Simulation summary

Compound, Space group, Case, lab value, Method, Remark, Result
trigonal ZnPbSeTe, "P3m1, No. 156", "nanosheet, 1L nanosheet", -, r²SCAN+rVV10, doubtful, IP 5.88 eV
Zr2TiRh3, Immm, "(001) surface, 14.6 Å film", -, HSE06 hybrid DFT, -, calculated VBM–CBM gap 0.00 eV
trigonal AlCo₄W(10-10) surface, "P-3m1, No. 164", film thickness 4.0 Å, -, HSE06 hybrid DFT, -, DOS near EF (about ±0.2 eV) 0.307 states/eV per atom; spin polarisation of the electronic states near the Fermi level 11.78 %; largest local magnetic moment (spin contribution) 2.250 Bohr magnetons
Sn₂ZnHf₆, -, "(10-10) surface slab, thickness: approx. 13 Å, indexing: ordered cell, substitution: Pb for outermost Sn", -, HSE06 hybrid DFT, "doubtful: the average over energy may be far from the value at the Fermi level itself, and can even change the other way", DOS near EF (about ±0.2 eV) 0.683 states/eV per atom
Mo3CrC4, Imm2, -, -, HLE17, -, DOS near EF (about ±0.2 eV) 0.294 states/eV per atom
tetragonal CuAgLa₂(1 1 0) surface, "P4/mmm, No. 123", film thickness 7.9 Å, -, PET-OMAD-S (machine-learned potential), -, surface energy γ 0.75 J/m2
cubic Au₄LaCa₃, "Im-3m, No. 229", "neutral vacant Au site, 32-atom host supercell", -, r²SCAN-L, -, DOS near EF (about ±0.4 eV) 0.702 states/eV per atom
rhombohedral WLi₂NaO₃F₃, "R3, No. 146", -, -, r2SCAN meta-GGA, -, conduction-band effective mass 5.71 m₀
moissanite-6H (silicon carbide), -, "Ni atom occupying a Si lattice site (site 3 of 3), 1/24 substitution", "undoped SiC (6H, P63mc): band gap = 2.9 eV (300 K, indirect)", r²SCAN+rVV10, "doubtful: the moment doesn't fit the electron count, so bands are partly filled on this k-mesh", calculated widest band gap in the vicinity of the Fermi level 0.649 eV; calculated ε(lowest unoccupied) − ε(highest occupied) 0.000 eV
monoclinic TaMg₂N₃, "C2/m, No. 12", -, -, r2SCAN meta-GGA, -, length of lattice vector a 5.350 Å; unit cell dimension b 9.251 Å; cell length c 5.351 Å
tetragonal CoRu₅NbTa, "P4/mmm, No. 123", "Pt atom occupying a Co lattice site, 1/4 substitution", -, DFT (PBEsol), -, substitutional energy -0.97 eV
monoclinic NiNbTe₅, "P2₁/m, No. 11", "Co atom occupying a Ni lattice site, 1/4 substitution", -, DFT (PBEsol), doubtful: it includes the strain energy of another functional's geometry, substitutional energy 0.60 eV
orthorhombic ZnBeS₂, "Pmc2₁, No. 26", -, -, DFT-LDA, doubtful, conduction-band effective mass 0.40 m₀
tetragonal CdPb₂S₂Se, "I4/mmm, No. 139", "Ga atom occupying a Pb lattice site, 1/10 substitution", -, DFT-LDA, -, DOS near EF (about ±0.4 eV) 0.153 states/eV per atom
Cu8In3Sn, P3m1, "neutral In vacancy (next to 12 Cu, 1 In and 3 Sn), 36-atom cell", -, r²SCAN+D3(BJ)-ATM, -, DOS near EF (about ±0.4 eV) 0.265 states/eV per atom
hexagonal ZnCaPH(11-20) surface, "P6₃mc, No. 186", film thickness 9.9 Å, -, HSE06 hybrid DFT, -, electron affinity χ 2.58 eV
rhombohedral rubidium hydrogen sulfide(11-20) surface, "R3m, No. 160", film thickness 12.9 Å, -, HSE06 hybrid DFT, -, separation of the film's two opposite outermost atomic planes 11.50 Å; shortest interatomic distance 1.344 Å
trigonal SnNbS₂Se₂, "P-3m1, No. 164", "neutral S antisite on the Se site, 24-atom host supercell", -, HSE12s, -, DOS near EF (about ±0.4 eV) 0.259 states/eV per atom
monoclinic W₂FeLiO₈, "C2/c, No. 15", "neutral vacant W site, 48-atom host supercell", -, r2SCAN meta-GGA, not the ground state, average outward relaxation of the first-neighbor shell around the defect 0.239 Å; greatest distance moved by any host atom 0.386 Å
cubic SnAuLaCa, "F-43m, No. 216", "neutral Au antisite on the Ca site, 32-atom supercell, referenced to the pure elements", -, HSE06 hybrid DFT, doubtful: it includes the strain energy of another functional's geometry, E_f 1.37 eV
monoclinic SnSrBaTe₃, "C2, No. 5", -, -, PET-MAD-S 1.6 (machine-learned potential), -, B0 31 GPa
monoclinic AuZnPt₂, "C2/c, No. 15", -, -, HSE06 hybrid DFT, -, DOS near EF (about ±0.4 eV) 0.325 states/eV per atom; isotropic shear modulus μ (Hill approximation) 35.58 GPa; E_VRH 100.4 GPa; highest Γ-point phonon frequency of the simulation cell 177.3 cm-1; mixing enthalpy with respect to Pmmn PtZn and Pmmn PtAu -26.74 meV/atom; Poisson's ratio νH in the Hill approximation 0.411
trigonal ZnCd₃S₂Te₂, "P3m1, No. 156", "neutral vacant Zn site, 32-atom host supercell", -, AM05, doubtful, total spin magnetic moment of the cell 0.223 Bohr magnetons; largest local magnetic moment (spin contribution) 0.048 Bohr magnetons
orthorhombic ZnZr₂O, "Cmcm, No. 63", -, -, optB88-vdW, -, DOS near EF (about ±0.4 eV) 0.531 states/eV per atom